First-principles data

| Compound | Space group | Functional | Direct absorption onset at α = 1 μm⁻¹ [eV] | Theoretical absorption onset energy minus bandgap [eV] | Direct absorption onset at α = 10 μm⁻¹ [eV] | α at 589 nm (direct transitions only) [per μm] | Ideal solar cell efficiency for a 0.5 μm thick absorber with direct absorption only [%] |
|---|---|---|---|---|---|---|---|
| indium chromium tin fluoride InCrSnF6 | P3m1 | r2SCAN+U+rVV10 shifted to the HSE06 gap | 3.51 | 0.01 | 3.67 | 0.00 | 1.2 |